Calculated properties

Li3Rh6Si2Ge (Immm) | PET-MAD-S 1.6 (machine-learned potential) | polycrystalline transverse sound velocity: 3.503 km/s | Debye temperature derived from elastic moduli: 504.7 K
Zn2ZrO4 (#12) | PBEsol | polycrystalline transverse sound velocity: 2.812 km/s | Debye temperature derived from elastic moduli: 401.0 K
CrB-type YSi | PBEsol | polycrystalline transverse sound velocity: 3.843 km/s | Debye temperature derived from elastic moduli: 458.0 K
Cs2Rb6TeSe3 (#42) | SevenNet-0 (machine-learned potential) | polycrystalline transverse sound velocity: 1.230 km/s | Debye temperature derived from elastic moduli: 112.4 K
CaPb2Br5Cl (#8) | rVV10 | polycrystalline transverse sound velocity: 1.339 km/s | Debye temperature derived from elastic moduli: 139.5 K
CsRb5Au4I2 (#5) | PBEsol | polycrystalline transverse sound velocity: 0.979 km/s | Debye temperature derived from elastic moduli: 92.11 K
Mg4ZnS2SeTe2 (#8) | PET-OMat-S (machine-learned potential) | polycrystalline transverse sound velocity: 2.278 km/s | Debye temperature derived from elastic moduli: 252.7 K
HfZr2Au3Ag3Zn3 (Imm2) | PET-OMat-S (machine-learned potential) | polycrystalline transverse sound velocity: 1.424 km/s | Debye temperature derived from elastic moduli: 183.6 K
ordered Sn0.1Si0.9 (#44) | PBEsol | polycrystalline transverse sound velocity: 4.346 km/s | Debye temperature derived from elastic moduli: 518.0 K
NaO2Cl (Cmcm) | PBEsol | polycrystalline transverse sound velocity: 1.917 km/s | Debye temperature derived from elastic moduli: 258.0 K
CsKCd2Cl4Br2 (#139) | rev-vdW-DF2 | polycrystalline transverse sound velocity: 1.972 km/s | Debye temperature derived from elastic moduli: 209.9 K
Cd3Zn2SeS3Te (#8) | SevenNet-l3i5 (machine-learned potential) | polycrystalline transverse sound velocity: 1.885 km/s | Debye temperature derived from elastic moduli: 212.9 K
Be2Al2Si2P3N3 (#1) | PBEsol | polycrystalline transverse sound velocity: 5.172 km/s | Debye temperature derived from elastic moduli: 736.5 K
Rh2SbAsSe2 (#4) | SevenNet-l3i5+D3(BJ) (machine-learned potential) | polycrystalline transverse sound velocity: 2.237 km/s | Debye temperature derived from elastic moduli: 283.0 K
Ag2ZnSiSe3S (#31) | PET-OMat-S+D3(BJ) (machine-learned potential) | polycrystalline transverse sound velocity: 1.855 km/s | Debye temperature derived from elastic moduli: 218.9 K
Fe2AlGa3 (C2) | SevenNet-0 (machine-learned potential) (remark: doubtful: it relaxed to a cell whose proportions differ from the given one's by over 8%) | polycrystalline transverse sound velocity: 2.059 km/s | Debye temperature derived from elastic moduli: 293.1 K
SrCa2Ag2Zn (#12) | PET-OMAD-S (machine-learned potential) | polycrystalline transverse sound velocity: 1.966 km/s | Debye temperature derived from elastic moduli: 221.7 K
InGaAlN3 (#8) | r²SCAN | polycrystalline transverse sound velocity: 4.074 km/s | Debye temperature derived from elastic moduli: 585.2 K
CsRb3Na4Se2Te2 (#107) | PET-MAD-S 1.6 (machine-learned potential) | polycrystalline transverse sound velocity: 1.706 km/s | Debye temperature derived from elastic moduli: 173.4 K
CaMg3P2N6 (P1) | PBEsol | polycrystalline transverse sound velocity: 5.013 km/s | Debye temperature derived from elastic moduli: 736.1 K
ordered ScTe0.5Se1.5 (#1) | PET-OMat-S (machine-learned potential) | polycrystalline transverse sound velocity: 2.109 km/s | Debye temperature derived from elastic moduli: 233.6 K
CsRbSnBrCl3I2 (#5) | PBEsol | polycrystalline transverse sound velocity: 1.009 km/s | Debye temperature derived from elastic moduli: 102.6 K
MgCdHgZnTe4 (#6) | PET-MAD-S 1.6 (machine-learned potential) | polycrystalline transverse sound velocity: 1.624 km/s | Debye temperature derived from elastic moduli: 168.9 K
ordered Mg0.5Cd0.5O (#59) | PBEsol | polycrystalline transverse sound velocity: 3.369 km/s | Debye temperature derived from elastic moduli: 499.2 K